First-principles data

Formula; Space group; Case; Method; Remark; Substitutional energy [eV]
monoclinic HgCu₂SiSe₂Te₂; C2; Cl-on-Se substitution (Cl_Se), 1-in-8 replacement; GAM; doubtful; -0.37
monoclinic Ta₄Hf₂C₅; C2/m; Si-on-C substitution (Si_C) (next to 6 Hf), 1-in-15 replacement; r2SCAN; -; 1.73
monoclinic Ga₃In₄As₇; Cm; Hg-on-In substitution (Hg_In) (site 3 of 4), 1-in-12 replacement; PBEsol; doubtful; 0.99
tetragonal Mo₃Nb₂Ti; P4/mmm; Hf-on-Nb substitution (Hf_Nb), 1-in-8 replacement; BEEF-vdW; -; 0.36
Y2V2O7; Fd-3m; Mg substituting for V, 1 in 8; HSE06; doubtful: the run may have ended in a false, metastable or unconverged electronic or spin state; 2.89
In2GaAs3; R3; Si substituting for Ga (site 1 of 2), 1 in 4; vdW-DF3-opt1; doubtful: it includes the strain energy of another functional's geometry; 1.10
tetragonal AlAg₃La; I4mm; In-on-Al substitution (In_Al), 1-in-5 replacement; HSE06; -; 0.11
MoNiCu2; P4mm; Pt substituting for Ni, 1 in 8; HSE06; -; -0.87
monoclinic PtSnS₃Se; C2/m; Al-on-Pt substitution (Al_Pt), 1-in-8 replacement; PET-MAD-S 1.6 (machine-learned potential); -; -1.33
Nb6PtAg; Pm-3; Li substituting for Ag, 1 in 4; LDA; doubtful: it includes the strain energy of another functional's geometry; 0.53
hexagonal Zn₄NiY; P6̄m2; Li-on-Zn substitution (Li_Zn) (6-fold site), 1-in-24 replacement; PET-OMAD-S (machine-learned potential); -; 0.24
rhombohedral MoTaS₃Se; R3m; Br-on-Se substitution (Br_Se), 1-in-4 replacement; HSE06+D3(BJ); doubtful: it includes the strain energy of another functional's geometry; 0.41
trigonal CoSi₄; P3₁21; Sn-on-Si substitution (Sn_Si) (site 2 of 3), 1-in-24 replacement; PET-MAD-S 1.6 (machine-learned potential); -; 1.05
monoclinic Au₂Mg₂Ca; P2/m; Ni-on-Au substitution (Ni_Au), 1-in-12 replacement; r2SCAN; -; 1.42
ScInO3; R3; Ge substituting for In (site 1 of 2), 1 in 8; SCAN+rVV10; doubtful: it includes the strain energy of another functional's geometry; 2.18
trigonal RhKTe₂; P3̄m1; Ru-on-Rh substitution (Ru_Rh), 1-in-9 replacement; r2SCAN+rVV10; doubtful: it includes the strain energy of another functional's geometry; 1.18
rhombohedral GaPtMg₂O₆; R3; Ge-on-Ga substitution (Ge_Ga), 1-in-4 replacement; r2SCAN+D3(BJ); -; -0.60
C54 Al₂Ru; -; Be-on-Al substitution (Be_Al), 1-in-32 replacement; AM05; doubtful: it includes the strain energy of another functional's geometry; 0.96
tetragonal KC; I4₁/acd; P-on-C substitution (P_C), 1-in-16 replacement; WC; doubtful: it includes the strain energy of another functional's geometry; 0.34
rhombohedral Ir₃MnLa₂; R3̄m; Ru-on-Ir substitution (Ru_Ir), 1-in-12 replacement; MACE-MPA-0 (machine-learned potential); -; 0.90
rhombohedral Zn₇S₄Te₃; R3m; I-on-Te substitution (I_Te) (site 1 of 3), 1-in-9 replacement; MACE-MPA-0 (machine-learned potential); -; 0.09
trigonal GaTiHfC; P3̄m1; Si-on-C substitution (Si_C) (next to 6 Ti), 1-in-8 replacement; HSE06; doubtful: it includes the strain energy of another functional's geometry; 2.77
Ga3AlP2Sb2; Cmm2; B substituting for Ga (site 2 of 2), 1 in 12; PET-OMat-S (machine-learned potential); -; 1.49
tetragonal Y₂O₂BrI; P4mm; Se-on-Br substitution (Se_Br), 1-in-4 replacement; rVV10; -; 2.57